NiSi2 (space group P-3m1), (0001) surface, 10.6 Å film by DFT-PBE -> electron work function 5.5 eV; vs experiment: NiSi2 (Fm-3m): work function 5.03 eV
LiAgCO3 (space group P21) by DFT-PBE -> electron effective mass 0.91 m₀
InGa4As5 (space group I-4), (100) surface plane, 18.2 Å thick film by DFT-PBEsol -> ionization potential 5.0 eV
baddeleyite (ZrO2) by vdW-DF-cx (remark: doubtful: it includes the strain energy of another functional's geometry) -> ΔE_f -3.7 eV/atom; vs experiment: formation enthalpy -1100.6 kJ/mol (monoclinic, 298 K)
BN, Si_N center in a sheet, substituted fraction x = 1/16 by MACE-MPA-0+D3(BJ) (machine-learned potential) -> ΔE_sub 6.7 eV
ZrSnC2 (space group P3m1), neutral V_Sn center (site 3 of 4), supercell of 48 atoms by DFT-HSE06 (remark: doubtful: the moment doesn't fit the electron count, so bands are partly filled on this k-mesh) -> computed maximum bandgap in the neighbourhood of the Fermi energy 0.329 eV, computed HOMO-LUMO gap 0.000 eV, cell spin magnetic moment 1.5 μB, maximum local spin moment 0.405 μB
ZrNb5CN5 (space group P3m1), O_N center (site 5 of 5), O doping level: 5% by DFT-PBEsol -> near-Fermi-level density of states (DOS, window half-width ≈ 0.4 eV) 0.271 states/eV per atom
LiCrS2 (space group C2/m), Ni substituting for Cr, 1 in 8 by revPBE -> cell spin magnetic moment 2 μB, maximum local spin moment 2.835 μB
TaNbAl6 (space group C2/m), Ga_Al center (next to 8 Al, 2 Nb and 2 Ta), substituted fraction x = 1/18 by DFT-PBEsol -> cell parameter a 9.372 Å, lattice constant b 3.827 Å, c 7.656 Å, average nearest-neighbor distance at the 12-coordinate dopant site 2.818 Å, volumetric strain based on volume per atom 0.010 %
SrAl2Si2 (space group P-3m1), (11-20) surface, 8.4 Å film by WC -> ionization potential 3.6 eV
HfZrO4 (space group Pmmn), (010) surface, 7.1 Å film by HSE06@PBE -> computed bandgap 5.5 eV
GaAlN2 (space group P3m1), (11-20) surface plane, 7.8 Å thick film by HSE06@PBE -> ionization potential 6.5 eV
Cd2AsBr (space group P3m1) by DFT-PBEsol -> cell parameter a 4.431 Å, c 7.130 Å, density 5.200 g/cc, average nearest-neighbour interatomic distance 2.623 Å, shortest interatomic distance 2.533 Å
Ba5Sn3 (space group Fmmm) by DFT-PBE -> near-Fermi-level density of states (DOS, window half-width ≈ 0.4 eV) 0.602 states/eV per atom
Mn4Al11 (space group P-1), Fe substituting for Al (site 3 of 6), 1 in 22 by DFT-PBEsol -> ΔE_sub 0.8 eV
InGaAsSb (space group P3m1), (11-20) surface, 8.7 Å film by DFT-PBE -> γ_surf 0.4 J m-2
GeSi2O6 (space group C2) by MACE-MPA-0 (machine-learned potential) -> V/N 14 Å³ per atom
In2Ga3Sb5 (space group P1), neutral V_Ga center (site 2 of 3), supercell of 30 atoms by HSE03 (remark: doubtful) -> cell spin magnetic moment 0.003 μB, maximum local spin moment 0.000 μB
InS (space group P-6m2), neutral S-on-In antisite (site 1 of 2), 32-atom cell by PBE+D3(BJ) (remark: doubtful: the moment doesn't fit the electron count, so bands are partly filled on this k-mesh) -> cell spin magnetic moment 0.616 μB, maximum local spin moment 0.197 μB
In3GaAl2Sb6 (space group Cm), Cd_In center (site 2 of 3), Cd doping level: 16.7% by DFT (LDA) -> computed HOMO-LUMO gap 0.000 eV
HfSeTe (space group P3m1), freestanding sheet, 3L by optB88-vdW -> near-Fermi-level density of states (DOS, window half-width ≈ 0.2 eV) 0.206 states/eV per atom
InScGa2Al2N6 (space group Cm) by PET-OMat-S+D3(BJ) (machine-learned potential) -> ΔE_f -1.0 eV/atom
Bi2Sb2SeTe5, I_Te center (next to 1 Bi and 2 Sb) in a sheet, I doping level: 20% by r2SCAN+D4 (remark: doubtful) -> electron work function 4.5 eV
Cu6Zn (space group C2/m), (100) surface plane, 5.1 Å thick film by PBEsol+D3(BJ) (remark: doubtful) -> near-Fermi-level density of states (DOS, window half-width ≈ 0.2 eV) 0.281 states/eV per atom